| Formula | Space group | Case | Theory | Remark | Shortest Au–S separation, defect charge -2 [Å] | off-center displacement of Au (charge state -2) [Å] |
|---|---|---|---|---|---|---|
| 2H-WS$_2$ | P6$_3$/mmc, No. 194 | gold dopant on a tungsten site | r²SCAN+rVV10 | this charge state isn't settled | 2.34 | 0.51 |